Calculated properties

| Compound | Symmetry | System | Functional | S at carrier concentration 1e+18 cm⁻³ and T = 600 K [μV/K] | S at carrier concentration 1e+19 cm⁻³ and T = 600 K [μV/K] | S at carrier concentration 1e+20 cm⁻³ and T = 600 K [μV/K] | S at carrier concentration 1e+21 cm⁻³ and T = 600 K [μV/K] |
|---|---|---|---|---|---|---|---|
| YSe2 | P21/c, #14 | holes | HSE06 with spin–orbit coupling | 565 | 407 | 210 | 41 |